Simulation summary

| formula | method | breaking C-N bond distance at the TS [Å] | magnitude of the TS imaginary frequency with the slab atoms held fixed [1/cm] | net charge on the adsorbate at the saddle point (Bader partitioning) [e] | ΔE_ZPE‡ for the forward reaction [eV] |
|---|---|---|---|---|---|
| reaction CN* → C* + N* on Al-terminated γ-TiAl(110) | rev-vdW-DF2 | 1.96 | 480 | -3.49 | -0.07 |
| reaction CHNH* → CH* + NH* on Si/Ti-terminated C54-TiSi2(131) (axes a < b < c) | rev-vdW-DF2 | 2.12 | 424 | -2.21 | -0.13 |